Calculated properties

[r2SCAN + Kubo-Greenwood on PBEsol geometries] a-Ni45Al30C25, melt-quenched, atoms at rest (remark: this method missed its lab check on glasses; some light atoms bonded to each other; not fully relaxed; a learned potential made the glass): residual dc resistivity = 202 micro-ohm cm
[PBEsol + harmonic transition-state theory on rescaled r2SCAN geometries and vibrations] TaB2 (tantalum diboride) (P6/mmm), F hopping between interstitial positions, in the fastest direction, within the (001) plane (remark: not checked against measurements; the real crystal is probably full of vacancies, unlike this ideal one; most of the impurity would be trapped at vacancies, so a measured diffusivity would be lower): log₁₀[D(100 °C)/(m² s⁻¹)] = -12.5, log₁₀[D(400 °C)/(m² s⁻¹)] = -10.0, log₁₀[D(800 °C)/(m² s⁻¹)] = -8.9, Arrhenius activation energy Ea of diffusion at 400 °C = 0.41 eV, log10 of the diffusion pre-exponential factor D0 (m²/s) at 400 °C = -6.9
[HSE06 on r2SCAN geometries] Sc-doped InGaZnO4 (R3m, 11.1% of Zn sites substituted, 1.4×10²¹ cm⁻³), crystal with Ga and Zn in separate layers, periodic array of neutral dopants, at the undoped r2SCAN lattice, no spin-orbit coupling (remark: not checked against measurements): rigid-band EF − E_CBM of the pure host at equal electron concentration = 1.329 eV, density of states at the Fermi energy for a rigid-band model of the pristine host with equal electron density = 2e+21 per eV per cm³
[LAK on r2SCAN geometries] a-In–Ga–Zn–O with cation ratio In:Ga:Zn = 1:1:2, O atom (bonded to 2 In and 2 Zn; 3.23 Å from the defect) at an O vacancy (charge +2; the missing O was bonded to 2 In, 1 Ga and 1 Zn; nearest metals In at 2.3 Å, Zn at 2.5 Å, Ga at 2.8 Å, In at 2.8 Å and Ga at 3.0 Å) (remark: such values missed their lab check; a learned potential made the glass): ¹⁷O quadrupolar coupling constant C_Q = 1.49 MHz
[LC-ωPBE-D3(BJ)/SMD//B3LYP-D4 with no outer waters] aqueous conversion of [V(C6H4O2)(H2O)4]⁺ (octahedral, triplet, ligand bound by 2 phenolic O) to [V(C6H5O2)(OH)(H2O)4]⁺ (octahedral, triplet, ligand bound by 1 phenolic O, protonated at phenolic O), balanced by liquid water; ligand, in any protonation state: catecholate (remark: not checked against measurements): Gibbs energy change under standard-state conditions at 25 °C = 23.7 kJ/mol
[HISS] β-Si3N4 (P63/m), Hf on Si's site next to Mg on Si's site, net spin 1 μB at charge +1 and 0 μB at charge 0, in a metastable form at charge 0 (remark: such values missed their lab check): vertical emission energy for radiative capture of an electron by the defect in charge state +1 = 4.93 eV, vertical optical ionization energy, hole to the valence band, initial charge state +1 = 1.70 eV
[HSE06-D3(BJ) on r2SCAN+rVV10 geometries] a bilayer of GaSe-type Ga2SSe (S-Ga-Ga-Se from the bottom) on ZrS2 midway between AbC AbbA and AbC BccB stacking, sites lettered from the bottom, anions in capitals, strained to a common lattice (remark: not checked against measurements): change in electrostatic potential from the bottom vacuum to the top vacuum = 233.6 mV
[G0W0@ωB97X-D3(BJ)//ωB97X-D3(BJ)] gaseous RhMe, name: methylrhodium (remark: not checked against measurements; a ground state's spin is unsure): vertical ionization energy from occupied level 1 (counted from the HOMO, degenerate levels as one) = 7.9 eV, vertical ionization energy from occupied level 2 (counted from the HOMO, degenerate levels as one) = 8.3 eV, vertical ionization energy from occupied level 3 (counted from the HOMO, degenerate levels as one) = 8.6 eV, vertical ionization energy from occupied level 4 (counted from the HOMO, degenerate levels as one) = 9.1 eV, vertical ionization energy from occupied level 5 (counted from the HOMO, degenerate levels as one) = 9.6 eV, vertical ionization energy from occupied level 6 (counted from the HOMO, degenerate levels as one) = 10.0 eV